Computed values

β-gallium(III) oxide (C2/m), complex formed by Zn substituting for Ga and S substituting for O, charge -1, on the O site with 3 Ga at 1.84 to 1.94 Å and the Ga site with 4 O at 1.84 to 1.87 Å | DFT-r2SCAN (remark: such values missed their lab check, which had only other elements) | mean initial-state Ga 2p binding energy shift of 2 atoms at 2.9 Å from the defect centre, relative to the pristine crystal: -0.15 eV | mean initial-state Ga 2p binding energy shift of 2 atoms at 3.1 Å from the defect centre, relative to the pristine crystal: -0.44 eV | mean initial-state Ga 2p binding energy shift of 2 atoms at 3.7 Å from the defect centre, relative to the pristine crystal: -0.27 eV